Crystal & Space group & Case & Theory & Result \\
\hline
Ag$_3$Sb(001) slab & Pmmn & - & r2SCAN & energy of hydrogen adsorption with the regularized-restored SCAN (r²SCAN) functional 0.04 eV \\
ScCo$_2$GeC(112) slab & Cmcm & - & r2SCAN & energy of hydrogen adsorption with the regularized-restored SCAN (r²SCAN) functional -1.021 eV; *CO adsorption energy ΔE from r2SCAN -2.56 eV; ΔE(H*) − ΔE(CO*) computed with r2SCAN 1.54 eV \\
Cu$_2$ZrSn(110) slab & Fm-3m & slab: large & r2SCAN & energy of hydrogen adsorption with the regularized-restored SCAN (r²SCAN) functional -0.782 eV \\
Pt$_2$Cu$_2$Be(001) slab & I4/mmm & - & r2SCAN & energy of hydrogen adsorption with the regularized-restored SCAN (r²SCAN) functional -0.133 eV \\